First-principles data

With LAK on r²SCAN geometries, we obtain for an In atom (neighbours O at 2.05, 2.10, 2.13, 2.18 and 2.19 Å; nearest metal Zn at 2.99 Å; 4.66 Å from the defect) at an O vacancy holding one H (charge 0; as H on metal; the missing O was bonded to 2 In and 1 Ga; nearest metals Ga at 1.9 Å, In at 2.3 Å, In at 2.4 Å, In at 2.9 Å and Ga at 3.2 Å) in a-InGaZnO₄ (low density, 5.24 g/cc) (remark: not checked against measurements; a learned potential made the glass; the isotropic part lacks core polarization; this form is never the stable one in HSE06) an isotropic part of the ¹¹⁵In hyperfine tensor of 79.0 MHz, a principal ¹¹⁵In hyperfine coupling constant of least magnitude of 77.0 MHz, a principal ¹¹⁵In hyperfine coupling constant of intermediate magnitude of 78.0 MHz and a principal value of A(¹¹⁵In) with the largest magnitude of 81.0 MHz.